low-density non-crystalline InGaZnO4 (mass density 5.53 g/cm³), In atom (neighbours O at 2.05, 2.13, 2.16, 2.17 and 2.31 Å; nearest metal Ga at 3.10 Å; 2.26 Å from the defect) at an O vacancy (charge +2; the missing O was bonded to 2 In and 2 Ga; nearest metals In at 2.3 Å, Ga at 2.5 Å, In at 2.6 Å, Ga at 3.0 Å and Ga at 3.3 Å) / LAK ΔSCF on r2SCAN geometries (remark: not checked against measurements; a learned potential made the glass; without the cell's charged background, about 0.2 eV higher per unit of positive charge) / core-level In 3d binding-energy shift (relative to its element's mean in the defect-free film) 0.53 eV